Calculated properties

compound & system & theory & remark & Zn 2p3/2 core-level shift with respect to the substrate line [eV] \\
\hline
hydroxylated wurtzite ZnO(0001), with 5.6 bridging OH per nm² & surface Zn atom (bonded to 4 O; 1.3 Å below the adsorbate-free surface's top heavy atom; one of 3 alike) beside intact adsorbed Hf(NMe2)4, coverage 0.92 per nm² & PBEsol ΔSCF on r2SCAN+rVV10 geometries & its lab check passed, but had no case like this; the slab has an unscreened polarization field; the slab's own field lowers the top's lines by roughly 0.2 eV against the substrate's; a bond of the surface opens; less sure, as electrons probably drifted into a level that the hole pulls down & 0.40 \\
bare zinc-blende ZnS(110) & surface Zn atom (bonded to 3 S, and to N of the adsorbate; 0.2 Å below the adsorbate-free surface's top heavy atom) beside intact adsorbed aniline, adsorption density 0.82 nm⁻² & HSE06 ΔSCF on r2SCAN+rVV10 geometries & its lab check passed, but had no case like this & -0.21 \\